Calculated properties

formula  symmetry  method  result
YHf2Ir3  P4/mmm  r2SCAN  interband ε2 (0.5 eV) 51; interband ε2 (0.75 eV) 32; interband ε2 (1 eV) 45; interband ε2 (1.25 eV) 33; interband ε2 (1.5 eV) 27; interband ε2 (2 eV) 18
Sr₃IrIn₃Ge₂  P-62m  r2SCAN  interband ε2 (3 eV) 13; interband ε2 (5 eV) 6.2
YGa₂  I4₁/amd  r2SCAN  interband ε2 (0.5 eV) 25; interband ε2 (0.75 eV) 16; interband ε2 (1 eV) 14; interband ε2 (1.25 eV) 13; interband ε2 (1.5 eV) 11; interband ε2 (2 eV) 13
NpAs₂  P4/nmm  r2SCAN  interband ε2 (3 eV) 13; interband ε2 (5 eV) 9.4
SrRhAuGa₂  P4/nmm  r2SCAN  interband ε2 (3 eV) 8.9; interband ε2 (5 eV) 7.3
Hf₆ZnIn₂  P-62m  r2SCAN  interband ε2 (0.5 eV) 36; interband ε2 (0.75 eV) 24; interband ε2 (1 eV) 21; interband ε2 (1.25 eV) 21; interband ε2 (1.5 eV) 19; interband ε2 (2 eV) 22
La2Rh3PtGa4  P-4m2  r2SCAN  interband ε2 (0.5 eV) 70; interband ε2 (0.75 eV) 64; interband ε2 (1 eV) 41; interband ε2 (1.25 eV) 26; interband ε2 (1.5 eV) 21; interband ε2 (2 eV) 16
Ca₅Cu₃  I4/mcm  r2SCAN  interband ε2 (3 eV) 3.9; interband ε2 (5 eV) 2.7
LaVON  P4/nmm  r2SCAN  interband ε2 (0.5 eV) 4.7; interband ε2 (0.75 eV) 3.3; interband ε2 (1 eV) 11; interband ε2 (1.25 eV) 8.4; interband ε2 (1.5 eV) 13; interband ε2 (2 eV) 7.1
Ca₂Pd₄GaAs₃  P-4m2  r2SCAN  interband ε2 (3 eV) 5.1; interband ε2 (5 eV) 6.3
W5RuIr4  P4/mmm  r2SCAN  interband ε2 (0.5 eV) 45; interband ε2 (0.75 eV) 21; interband ε2 (1 eV) 21; interband ε2 (1.25 eV) 27; interband ε2 (1.5 eV) 30; interband ε2 (2 eV) 27
Ca₂Ir₄Ge₃Si  P-4m2  r2SCAN  interband ε2 (3 eV) 10; interband ε2 (5 eV) 5.9
TiMnCo  Imma  r2SCAN  interband ε2 (3 eV) 17; interband ε2 (5 eV) 9.2
RaCaAs2  P-6m2  r²SCAN+rVV10  interband ε2 (3 eV) 5.1; interband ε2 (5 eV) 8.8
Zr₂AsTe₂  R-3m  r²SCAN+rVV10  interband ε2 (0.5 eV) 16; interband ε2 (0.75 eV) 13; interband ε2 (1 eV) 8.1; interband ε2 (1.25 eV) 5.1; interband ε2 (1.5 eV) 7.3; interband ε2 (2 eV) 12
Ca2AuSn2  C2/m  r2SCAN  interband ε2 (3 eV) 14; interband ε2 (5 eV) 5.9